Calculations on monoclinic Cd4Se2STe [No. 6] with HSE06 yield a calculated band gap of 1.1 eV.
Calculations on cubic perovskite TlMgF3 (pressurized to 4 GPa) with HSE06 yield a calculated band gap of 5.2 eV.
Calculations on SrZrSe2 [P63/mmc] with PBEsol yield a calculated band gap of 0.0 eV.
With HSE06, we obtain for trigonal AlVC2 [No. 156] (remark: doubtful: it relaxed to a cell whose proportions differ from the given one's by over 8%) a calculated band gap of 0.6 eV.
With PBEsol, we obtain for tetragonal Na4OBrI [No. 107] a calculated band gap of 2.1 eV.
Calculations on rhombohedral In2Au3Sc2 [No. 166] with HSE06 yield a calculated band gap of 0.0 eV.
With HSE06, we obtain for rhombohedral BiMg2SbO6 [No. 148] a calculated band gap of 3.8 eV.
Calculations on tetragonal VAgGe [No. 129] (in the MgVGe lattice) with HSE06 yield a calculated band gap of 0.0 eV.
Calculations on rhombohedral TiLa2CaO6 [No. 146] with r2SCAN (remark: doubtful) yield a calculated band gap of 3.7 eV.
Calculations on Mn2N [P63/mmc] (+1.2% biaxial strain in the (0001) plane) with HSE06 yield a calculated band gap of 0.0 eV.
With HISS+SOC, we obtain for tetragonal ZnRhLaGe2 [No. 119] a calculated band gap of 0.0 eV.
With HSE06, we obtain for tetragonal AlBP2 [No. 115] a calculated band gap of 1.4 eV.
Calculations on trigonal ScLiTe2 [No. 164] with DSH yield a calculated band gap of 1.5 eV.
With r2SCAN, we obtain for L12 Rh3Ta (+2.4% uniaxial strain parallel to [001]) a calculated band gap of 0.0 eV.
Calculations on tetragonal HfBa2S4 [No. 139] (biaxially strained by -2.25% in the (001) plane) with HISS+SOC yield a calculated band gap of 1.9 eV.
Calculations on VPdSb [F-43m] (at 2.5 GPa) with PBEsol+DMFT yield a calculated band gap of 0.0 eV.